First-principles data

formula & space group & theory & remark & result \\
\hline
orthorhombic TiWCoCu & Pmmm & HSE & - & compression modulus 214 GPa \\
orthorhombic trititanium tetranitride & Pnma & r²SCAN & - & length of lattice vector a 9.335 Å; b 2.999 Å; c-axis lattice parameter 9.971 Å; density 4.750 g/cm³; mean nearest-neighbor separation 1.977 Å \\
hexagonal Sc$_6$RuP$_2$ & P$\bar{6}$2m & GGA-PBEsol & - & calculated energy gap 0.0 eV \\
tetragonal CdAlInS$_4$ & I$\bar{4}$ & LDA+SOC & doubtful: it includes the strain energy of another functional's geometry & mixing enthalpy with respect to I4/m CdIn$_2$S$_4$ and I4/m CdAl$_2$S$_4$ 2.613 meV/atom \\
tetragonal RhSn$_2$ & I4/mcm & r²SCAN+rVV10 & - & density of states within about 0.2 eV of the Fermi energy 0.360 states/eV per atom \\
rhombohedral Ta$_3$Sb$_2$ & R$\bar{3}$m & r²SCAN+SOC & - & density of states within about 0.2 eV of the Fermi energy 0.470 states/eV per atom \\
cubic TaNb$_2$Ru & F$\bar{4}$3m & GGA-PBEsol & - & lowest q = 0 optical phonon frequency ν$_{opt}$ (minus sign if imaginary) 176.1 cm⁻¹; e-ph coupling constant 0.271; electron mean free path λ (300 K) 11.67 nm \\
rhombohedral In$_4$PBiSb$_2$ & R3m & r²SCAN & - & density 5.837 g/cm³; mean nearest-neighbor separation 2.745 Å; length of lattice vector a 4.555 Å; c-axis lattice parameter 44.79 Å; first-shell ⟨d⟩ at the In site 2.791 Å \\